r2SCAN+rVV10 predicts that Li substituting for Ga in FeCo5Ga2 (I4/mmm) (1 in 8) (remark: doubtful: it includes the strain energy of another functional's geometry) has an energy of substitution of 0.6 eV.

BEEF-vdW gives Ca3AgAu2PSb2 (Amm2) (remark: doubtful: the cell and its end members may not have kept one structure) a ΔH_mix relative to Ca₃Ag₃PSb₂ (P-62m) and Ca₃Au₃PSb₂ (P-62m) of -1.130 meV per atom.

DFT (PBEsol) predicts that Cs₂Mg₂Zn₆As₃P₃ (C2) has a cell volume per atom of 22 Å3/atom.

HSE06 hybrid DFT gives the (010) surface plane of RuAsSe (P2₁/c) (9.1 Å thick film) a calculated energy gap of 0.2 eV.

PET-MAD-S 1.6 (machine-learned potential) predicts that a Vac_Fr⁰ center in francium sodium indium bromide (Fr₂NaInBr₆) (Fm-3m) (30-atom supercell, elemental reference states) has an energy of formation of 4.0 eV.

HSE03 gives Cu3Au-type Pt₃Sn a density of states within about 0.4 eV of the Fermi energy of 0.259 states/eV per atom.

SOGGA gives the (11-20) surface plane of RuNiCu₂ intermetallic (R3m) (7.7 Å thick film) a density of states within about 0.2 eV of the Fermi energy of 1.171 states/eV per atom.

HSE06 hybrid DFT gives the (11-20) surface plane of Ru₅Ni₃ intermetallic (P3m1) (4.0 Å thick film) a calculated energy gap of 0.0 eV.

r2SCAN+D3(BJ) gives a 2D sheet of hafnium tin sulfide (HfSnS₄) (P2₁/m) (1 ML) a cleavage energy of 0.3 J/m2.

HSE06 hybrid DFT predicts that AgCuHgGeTe4 (I-4) (remark: doubtful) has a calculated largest gap near E_F of 0.344 eV and a calculated electronic gap between occupied and empty levels of 0.344 eV.

BEEF-vdW gives HfCrAl4 (Pmma) (remark: doubtful: it includes the strain energy of another functional's geometry) an E_f of -0.1 eV/atom.

rev-vdW-DF2 gives tantalum tungsten selenide (TaWSe₄) (P-6m2) a density of states within about 0.4 eV of the Fermi energy of 0.390 states/eV per atom.